Simulation summary

We ran HSE06 hybrid DFT on orthorhombic BaSi₂ and found that its calculated band gap E_g is 1.28 eV. As measured, it has a band gap of 1.3 eV.
When Y2SeS2 (Pnma) is calculated with G0W0 with spin-orbit coupling, the calculated band gap E_g is 1.74 eV.
We ran HSE06 hybrid DFT on TlBiSe₂ (R3̄m) and found that its calculated band gap E_g is 0.50 eV.
We ran r2SCAN meta-GGA on ZrNb₂O₆ (P4₂/mnm) (NM calculation) and found that its calculated band gap E_g is 0.28 eV.